Calculated properties

Compound  Theory  Energy of the broken-symmetry doublet relative to the quartet [kJ/mol]
gaseous MoI3  ωB97M(2)//PBE0-D3(BJ)  66.7
gaseous RhBr2  PBE0-D3(BJ)  32.6